DFT results

crystal & system & theory & activation energy (Ea) relative to the adsorbed reactant state [eV] \\
\hline
reaction SiN(C(CH3)(NCH3))(CH3)* → Me-amd* + Si* on Si-terminated IrSi(011) (axes b < a < c) & Me-amd: N,N'-dimethylacetamidinate & RPBE//rev-vdW-DF2 & 1.21 \\